Crystal; Symmetry; System; Theory; Remark; Result
baddeleyite (O2Zr); -; O-Cl pair (O_{i}–Cl_{O}), charge -2, spin 1/2, on the O site with 3 Zr at a mean 2.09 Å, about C1 symmetry, nucleus: Zr with 7 O at 2.05 to 2.28 Å, 5.63 Å from the atom with the most spin; r2SCAN on HSE06 geometries; -; Voronoi spin population of the atom 0.006 electrons
hafnon (HfO4Si); -; substitutional Fe on the Hf site, charge +1, spin 7/2, about C1 symmetry, nucleus: Fe with 6 O at 1.98 to 2.18 Å, part of the defect and with the most spin; r2SCAN on HSE06 geometries; -; Voronoi spin population of the atom 4.236 electrons
HfZrO4; Pc; Sr on Hf's site next to a vacancy of O, polar orthorhombic phase, Hf and Zr in alternate (001) planes, charge -1, spin 1/2, on the O site with 2 Hf and 1 Zr at a mean 2.11 Å, about C1 symmetry, nucleus: Sr with 7 O at 2.33 to 2.89 Å, part of the defect, 3.67 Å from the atom with the most spin; PBEsol on HSE06 geometries; -; Voronoi spin population of the atom 0.150 electrons
diamond cubic Si; Fd-3m; N on Si's site next to S on Si's site, charge 0, spin 1/2, about C3v symmetry, nucleus: Si with 1 N at 1.83 Å and 3 Si at 2.36 to 2.42 Å, 4.58 Å from the atom with the most spin, mean of 3 alike; PBEsol on HSE06 geometries; "the cell is far too small for this state; sensitive to the k-mesh"; Voronoi spin population of the atom 0.019 electrons
Ge; -; Cr at a substitutional site, at the measured lattice, charge -1, spin 3/2, about C3v symmetry, nucleus: Ge with 4 Ge at 2.45 to 2.46 Å, 3.97 Å from the atom with the most spin, mean of 6 alike; r2SCAN on HSE06 geometries; "may be spin-contaminated; sensitive to the k-mesh"; Voronoi spin population of the atom -0.011 electrons
C; Fd-3m; vanadium at a substitutional site, charge -1, spin 1, about Td symmetry, nucleus: C with 4 C at 1.49 to 1.56 Å, 2.57 Å from the atom with the most spin, mean of 12 alike; r2SCAN on HSE06 geometries; -; Voronoi spin population of the atom 0.019 electrons
GaN; -; Mn-F pair (Mn_{Ga}–F_{N}), charge +1, spin 5/2, about Cs symmetry, nucleus: Ga with 4 N at 1.92 to 1.96 Å, 3.08 Å from the atom with the most spin, mean of 2 alike; r2SCAN on HSE06 geometries; -; Voronoi spin population of the atom 0.009 electrons
monoclinic HfO2; P21/c; vacancy-Ba pair (V_{O}–Ba_{Hf}), charge +1, spin 1/2, on the O site with 3 Hf at a mean 2.08 Å, about C1 symmetry, nucleus: Hf with 7 O at 2.06 to 2.25 Å, 3.39 Å from the atom with the most spin; r2SCAN on HSE06 geometries; this charge is never the stable one; Voronoi spin population of the atom -0.003 electrons
tetragonal rutile O2Sn; -; Zn-Sb pair (Zn_{Sn}–Sb_{Sn}), charge +1, spin 1, about C1 symmetry, nucleus: Sn with 6 O at 2.03 to 2.08 Å, 4.68 Å from the atom with the most spin; r2SCAN on HSE06 geometries; -; Voronoi spin population of the atom -0.001 electrons
alpha-quartz SiO2; P3221; C on Si's site next to interstitial Na, charge 0, spin 1/2, about C1 symmetry, nucleus: Si with 4 O at 1.60 to 1.65 Å, 2.69 Å from the atom with the most spin; hybrid DFT (HSE06); -; "Voronoi spin population of the atom 0.004 electrons; PAW-sphere s spin population of the atom 0.002 electrons; site-projected net spin of p character (PAW sphere) 0.002 electrons; d-orbital spin population in the atom's PAW sphere 0.001 electrons"
zinc-blende GaAs; F-43m; Ir on Ga's site, charge +1, spin 1/2, about C3v symmetry, nucleus: As with 1 Ir at 2.40 Å and 3 Ga at 2.48 Å, 2.4 Å from the atom with the most spin; PBEsol on HSE06 geometries; sensitive to the k-mesh; Voronoi spin population of the atom 0.135 electrons
monoclinic Ga2O3; -; Hf-Fe pair (Hf_{Ga}–Fe_{Ga}), charge +1, spin 5/2, on the Ga site with 6 O at a mean 2.00 Å and the Ga site with 6 O at a mean 2.00 Å, about C1 symmetry, nucleus: Fe with 6 O at 1.92 to 2.18 Å, part of the defect and with the most spin; PBEsol on HSE06 geometries; -; Voronoi spin population of the atom 4.048 electrons